Computed values

Crystal & Symmetry & Method & DOS within ~0.4 eV of E$_{F}$ [states/eV per atom] \\
\hline
Ta$_{2}$NbS$_{4}$ & Pm & r2SCAN meta-GGA & 0.395 \\
Mg$_{5}$SnSe$_{4}$Te$_{2}$ & Pmm2 & DFT-LDA & 0.213 \\
RuBiO$_{3}$ & Pm$\bar{3}$m & DFT-LDA & 0.851 \\
GaSb$_{5}$Te$_{9}$ & P3m1 & rVV10 & 0.307 \\